DFT results

compound, system, functional, remark, "calculated direct gap E_g,dir [eV]"
WS₂ (tungsten disulfide), "two-dimensional (2D) nanosheet, bilayer, 180° twist, S on top of S", LDA, -, 1.996
BiSbSTe₂, "two-dimensional (2D) nanosheet, bilayer, 180° twist, Te on top of Te", HSE06, doubtful, 0.949
Sc₂SeTe₂, two-dimensional (2D) nanosheet, HSE03, -, 1.775
PbBi₂Te₄, "two-dimensional (2D) nanosheet, parallel-stacked bilayer with Te directly above non-interfacial Te", r2SCAN+rVV10, -, 0.805
Sb2SeTe2, sheet, HSE06, -, 1.244
ZrNBr (zirconium nitride bromide), "two-dimensional (2D) nanosheet, parallel bilayer, Br-on-N stacking", LDA, -, 1.975
ZrS₂ (zirconium disulfide), "two-dimensional (2D) nanosheet, parallel-stacked bilayer, S on top of S", LDA (VWN), -, 1.544
ordered In₀.₅Ga₀.₅S, "two-dimensional (2D) nanosheet, bilayer, 0° twist, S at the hollow site", PBE+D3, -, 1.506